DFT results

Crystal; Case; Functional; Remark; Result
hydroxylated monoclinic HfO2(-111), with 2.3 terminal OH and 2.3 bridging OH per nm²; bis(ethylcyclopentadienyl)ruthenium adsorbed, 1.31 nm² cell, gas at 10 Pa; transition-state theory on optB88-vdW//r²SCAN+rVV10; not checked against measurements; log10(θ) at adsorption-desorption equilibrium for the intact molecule, 250 °C, reactions ignored -3.5
bare tungsten(110); "ZrCl4 adsorbed on a full inhibitor layer of aniline (bound by aniline → C6H6N* + ½ H2; 2.7 per nm²), less one molecule per cell,, 1.48 nm² cell, gas at 10 Pa"; transition-state theory on rev-vdW-DF2//r²SCAN+rVV10; "not checked against measurements; with estimated vibrations"; log10(θ) at adsorption-desorption equilibrium for the intact molecule, 250 °C, reactions ignored 0.0
bare platinum(111); "MoO2Cl2 adsorbed on a full inhibitor layer of pyridine (bound by pyridine → C5H4N* + ½ H2; 4.2 per nm²), less one molecule per cell,, 1.67 nm² cell, gas at 10 Pa"; transition-state theory on optB88-vdW//r²SCAN+rVV10; "not checked against measurements; with estimated vibrations"; log10(θ) at adsorption-desorption equilibrium for the intact molecule, 400 °C, reactions ignored -3.3
bare amorphous Al₂O₃ surface; "tricarbonyl(trimethylenemethane)ruthenium adsorbed on a full inhibitor layer of aniline (bound by aniline → C6H6N* + H*; 2.7 per nm²), 1.11 nm² cell, gas at 10 Pa"; transition-state theory on rev-vdW-DF2//r²SCAN+rVV10; "not checked against measurements; one patch of a glass that a learned potential made; with estimated vibrations"; log10(θ) at adsorption-desorption equilibrium for the intact molecule, 250 °C, reactions ignored -6.1